Simulation summary

Crystal	Space group	Case	Theory	Remark	Highest optical phonon frequency at Γ [cm-1]
SrGeAs2O8	C2/m, monoclinic	on the lattice of BaGeAs2O8	DFT-r2SCAN	without LO-TO splitting	927